Simulation summary

Compound	Symmetry	System	Method	Remark	Result
ordered Mg0.5Cd0.5Te	No. 122	temperature: 300	r²SCAN	-	phonon thermal conductivity along the c axis at 300 K from r2SCAN Boltzmann transport calculations 5.09 W/mK
K2HgSiTe4	No. 121	temperature: 300	Boltzmann equation in the hybrid HSE06	-	orientation-averaged phonon thermal conductivity at 300 K calculated with the HSE06 hybrid functional 0.50 W/mK; phonon thermal conductivity κph in the direction where it is lowest, from the Boltzmann equation with HSE06 at 300 K 0.34 W/mK; max-to-min anisotropy ratio of the phonon thermal conductivity at 300 K from HSE06 BTE calculations 2.67; average fractional linewidth Γ/ω at T = 300 K from the HSE06 phonon BTE 6.53 %; relative weight of the Wigner coherence term in κ_lat at 300 K (BTE with the HSE06 hybrid functional) 17.68 %
Cu2FeO2(BO3) ludwigite	-	-	Boltzmann equation in r2SCAN+U	without scattering by spins	κ_lat anisotropy ratio (max/min) at 300 K from BTE calculations using r2SCAN with a Hubbard U correction 2.13; κ_lat along the lowest-conductivity axis (T = 300 K, BTE, r²SCAN+U) 4.38 W/mK; r2SCAN+U BTE lattice thermal conductivity κ_lat at 300 K, averaged over x, y and z 6.07 W/mK; r2SCAN+U direction-averaged lattice thermal conductivity κL for 50 nm grains at 300 K 4.1 W/mK
Nd2Zn2Ga3	No. 63	-	r²SCAN	-	volume 21.1 Å³/atom
Ti3Mo3B4	No. 38	(131)-oriented surface	r²SCAN	-	E_surf 3.18 J m⁻²
Sc3GeN2	P63/mmc	(10-12) surface	r²SCAN	-	electron work function 3.15 eV
CrSbO4	Cmmm	-	r2SCAN+U	-	mean free path at which the normalized cumulative κph reaches 0.5 at 300 K in r²SCAN+U BTE calculations 94.1 nm; 4-phonon to total scattering rate ratio τ_4ph⁻¹/τ_tot⁻¹ for heat-carrying modes (phonon BTE, r2SCAN+U, 300 K) 3.5 %
CuGa3As2Te2	No. 115	temperature: 300, grain: 20, mass of: Te, mass: 74.9	Boltzmann equation in r2SCAN+rVV10, with Te's mass set to 74.9	-	κl,avg (T = 300 K, grain size 20 nm, BTE/r2SCAN, mass of one species altered) 3.34 W/mK
La4Ti2SnO12	R-3	-	r²SCAN	-	ε∞ 5.07; frequency of the lowest-lying optic mode at the zone centre 75 cm^-1; highest Γ-point phonon frequency including LO–TO splitting 735 cm^-1; mean infrared-active phonon frequency 114 cm^-1
ZnCr2O4	Fd-3m	-	r2SCAN with the gap of HSE06, with independent particles	-	extinction coefficient k of the film at 193 nm 0.29; film refractive index at 193 nm 2.41
Nb7B4C4	Immm	-	linear response in r2SCAN	-	dimensionless e-ph coupling constant 0.40
Ni2HfSb	No. 194	(11-20)-oriented surface, treated as non-magnetic	r²SCAN	-	E_surf 1.70 J m⁻²